First-principles data

| compound | case | theory | remark | result |
|---|---|---|---|---|
| monoclinic gallium(III) oxide | Mo incorporated on the Ga sublattice, charge 0, spin 3/2, on the Ga site with 6 O at a mean 2.00 Å, about Cs symmetry, nucleus: Ga with 4 O at 1.83 to 1.86 Å, 3.33 Å from the atom with the most spin | DFT-HSE06 | - | CQ(⁶⁹Ga) 18.4 MHz; EFG asymmetry parameter η 0.45; local spin population from Voronoi analysis 0.005 electrons; spin-up minus spin-down s occupation in the atom's PAW sphere 0.002 electrons; l = 1 component of the spin population in the atom's PAW sphere 0.002 electrons; d-orbital spin population in the atom's PAW sphere 0.001 electrons |
| amorphous InGaZnO₄ generated with a cooling rate of 3 K/ps | In atom (with a share of the trapped electrons; neighbours O at 2.24, 2.29 and 2.39 Å; nearest metal Zn at 3.03 Å; 4.14 Å from the defect) at interstitial H (charge -1; as a hydroxyl; nearest metals Ga at 2.4 Å, Ga at 2.4 Å, Zn at 2.6 Å, Ga at 3.2 Å and Ga at 3.3 Å) | LAK on r2SCAN geometries | such values missed their lab check, which had only other elements; a learned potential made the glass; it may ionize in a larger cell; metals trap two of the electrons, and in HSE06 such forms are almost never as stable as charge +1 | ¹¹⁵In nuclear quadrupole coupling constant (C_Q) 380 MHz; EFG asymmetry parameter η 0.41 |
| gas-phase formation of MoO(CH₃)Cl₃ and Ga(CH₃)₂Cl from MoOCl₄ and Ga(CH₃)₃ via ligand exchange | - | CCSD(T)//ωB97X-D3(BJ) | not checked against measurements | H(products) − H(reactants) at 298 K -64.9 kJ mol⁻¹ |
| the aqueous cleavage of the Si-O bond of Si(OSiH3)(OH)2-OSiH3 (a cluster model of SiO2) by H3PO4 | 4 further explicit waters, etchant at 1 mol/L, associative path | ωB97M-V/SMD//B3LYP-D4 | this method missed its lab check | free energy of the pre-reaction complex with respect to the isolated reactants at 25 °C 18.5 kJ mol⁻¹; ΔG_TS1 relative to the sum of the isolated reactants (Si–O bond making, T = 25 °C) 54.3 kJ mol⁻¹; relative free energy ΔG of the adduct IM1 at 25 °C (separated reactants taken as zero) 52.4 kJ mol⁻¹; Gibbs free energy of the second intermediate (adduct) relative to the separated reactants at 25 °C 67.8 kJ mol⁻¹; ΔGPC relative to isolated reactants (T = 25 °C) 30.3 kJ mol⁻¹ |
| solid Fe(C10H14O2)(CO)3 (C10H14O2 has SMILES CC(=O)OC1=CCC(C)(C)C=C1) | molecular crystal, space group P21/c, 4 formula units per primitive cell | PBE0-D4//rev-vdW-DF2 | the same calculation in rev-vdW-DF2 missed its lab check on differences between like compounds | electronic sublimation energy (no vibrational corrections) 91.0 kJ mol⁻¹; enthalpy of sublimation at 298 K, estimated as the static sublimation energy minus 2RT 86.0 kJ mol⁻¹; D4 term of the sublimation energy excluding zero-point and thermal effects 98.1 kJ mol⁻¹ |
| O dangling bond (backed by one Al and one H) near the interface of amorphous Al2O3 on monolayer WSe2 | 0.9 Å into the amorphous Al2O3 from interface 2, total charge 0, reaction: O-H → bare O + H on a nearby anion | r2SCAN+rVV10 | one path at one site in one model; not checked against measurements | ETS − EIS 0.94 eV; reverse barrier 0.10 eV; reaction energy 0.84 eV |
| reaction Rh(C2H4)2(acac)* → Rh(C2H4)2* + acac* on Rh(211) precovered with 4.5 Si per nm² | 1.78 nm² cell, acac: acetylacetonate | harmonic transition-state theory on rev-vdW-DF2 | this method missed its lab check on clean surfaces' barriers; may be too fast, as any rise to the separated fragments isn't counted | log10(k1/s⁻¹), forward step, T = 200 °C 9.1; log10(k1/s⁻¹), forward step, T = 300 °C 10.0; log10(k1/s⁻¹), forward step, T = 400 °C 10.6; log10 of the probability of reaction per surface impingement from the gas at 300 °C 0.0 |
| monoclinic zirconium dioxide | Cl incorporated on the O sublattice next to Ga incorporated on the Zr sublattice, charge +1, spin 1/2, on the O site with 3 Zr at a mean 2.09 Å, about C1 symmetry, nucleus: Zr with 7 O at 2.05 to 2.30 Å, 2.05 Å from the atom with the most spin | r2SCAN on HSE06 geometries | this charge is never the stable one | quadrupole interaction constant eQV_zz/h for zirconium-91 44.3 MHz; local spin population from Voronoi analysis -0.019 electrons |
| gallium nitride | Si incorporated on the Ga sublattice next to F at an interstitial site, charge 0, Cs symmetry, local vibrational mode: the 9th highest of 10 found about its light atoms, in a phonon gap | DFT-r2SCAN | its lab check passed, but had no case like this; further local modes may be missing | wave number within the harmonic approximation 395 1/cm; harmonic wavenumber for ²⁸Si → ³⁰Si isotopic substitution at the Si atom of the defect 392 1/cm |
| Ge(100)-(2×1), with one SH and one H on each dimer, and every SH on the same side of the row | etch step (*Ge)2(*GeH)Ge(SH) + HF(g) + H2O(g) → (*Ge)2GeF(SH) + *GeH2 + H2O(g) (HF breaking the Ge-Ge dimer bond, with H2O as the proton's relay), at a site where one Ge atom starts bonded to S at 2.26, Ge at 2.45, Ge at 2.46, Ge at 2.50 Å, 1.28 nm² cell | rev-vdW-DF2//r2SCAN+rVV10 | not checked against measurements | pre-reaction coadsorption energy of both molecules, negative when bound -1.03 eV; energy change of reaction, separated reactants to products after desorption -0.23 eV; ΔE_rxn (separated reactants → adsorbed products, before desorption) -0.56 eV; desorption energy of the product molecule 0.32 eV |
| gas-phase formation of NbH₃Cl₂ and SiH₃Cl from NbH₂Cl₃ and SiH₄ via ligand exchange | - | ωB97M-V//ωB97X-D3(BJ) | not checked against measurements | H(products) − H(reactants) at 298 K 36.4 kJ mol⁻¹; ΔrG(100 °C, 1 bar) 33.6 kJ mol⁻¹; ΔrG(200 °C, 1 bar) 32.4 kJ mol⁻¹; ΔrG(300 °C, 1 bar) 31.2 kJ mol⁻¹; ΔrG(400 °C, 1 bar) 29.9 kJ mol⁻¹ |
| aqueous etching reaction in which HF acts with H₃PO₄ to split the Si–N bond of Si(NH₂)F₂-NHSiH₃ (a model cluster for Si3N4) | 3 further explicit waters, etchant at 1 mol/L, its parts already together, associative path | ωB97M-V/SMD//B3LYP-D4 | this method missed its lab check; no saddle was found, so a constrained structure stands in for it | Gibbs free energy of the first transition state (Si-O bond formation and H transfer) relative to the separated reactants at 25 °C 43.4 kJ mol⁻¹ |
| (101̄0) surface of AlN with one OH group bonded to each outermost aluminum and one hydrogen atom to each outermost nitrogen | band of the bend of OH bonded to Al (mixed with the Al-O stretch of OH bonded to Al; 4 modes per cell) at the reacting site before the step O-H* + MoO2Cl2 → O-MoO2Cl* + HCl, 0.9 nm² cell | DFT-PBEsol | not checked against measurements; rough, from few k-points | IIR per cell (in-plane, x + y) 470 km/mol |
| wurtzite AlN co-doped with Mg (8.33% of cation sites) and Si (8.33% of cation sites) | (0001) film at -3% biaxial strain, one quasi-random Al40Mg4Si4N48 cell, uniform polarization reversal through the layered hexagonal structure | DFT-PBEsol | the same calculation in r2SCAN+rVV10 missed its lab check; real films switch at far lower fields | intrinsic coercive field from the maximum slope of the switching path, forward 49.5 MV/cm; intrinsic coercive field from the maximum slope of the switching path, backward 48.3 MV/cm |
| SiI3OCH(CH3)2 adsorbed on Si/Ti-terminated Ti5Si3(0001) | - | rev-vdW-DF2 | this method missed its lab check; the program warned about an electronic state; an adsorbate has partly split | adsorption energy ΔE_ads (exothermic negative) -3.32 eV; formation energy w.r.t. CH₄(g), H₂O(g), SiH₄(g), HI(g) and H₂(g) -4.16 eV |
| the aqueous cleavage of the Si-O bond of Si(OH)3-OSi(OH)3 (a cluster model of SiO2) by H3PO4 | 6 further explicit waters, etchant at 1 mol/L, associative path | ωB97M-V/SMD//B3LYP-D4 | this method missed its lab check | Eel(reactant complex) − Eel(separated reactants) -80.4 kJ mol⁻¹; electronic energy change from the separated reactants to the first transition state (forming the Si-O bond) -35.7 kJ mol⁻¹; electronic energy ΔE of the addition intermediate referenced to the free reactants -45.1 kJ mol⁻¹; relative electronic energy of transition state 2 (Si-O scission and H transfer, separated reactants as zero) -12.6 kJ mol⁻¹; electronic energy of the product complex relative to the isolated reactants -61.6 kJ mol⁻¹ |